First-principles data

With harmonic transition-state theory on rev-vdW-DF2, we obtain for the bimolecular surface reaction of MoO2Cl2 and Si(CH3)3 adsorbates to MoO2Cl and SiCl(CH3)3 adsorbates on the (110) face of molybdenum (remark: this method missed its lab check on barriers) a log₁₀(k1/s⁻¹), forward step, per site with θ = 1 for each adsorbed reactant, T = 200 °C of -10.3, a log₁₀(k1/s⁻¹), forward step, per site with θ = 1 for each adsorbed reactant, T = 300 °C of -5.9, a log₁₀(k1/s⁻¹), forward step, per site with θ = 1 for each adsorbed reactant, T = 400 °C of -2.8 and a 300 °C reverse rate constant per site at unit coverages, log10(k/s⁻¹) of 3.8.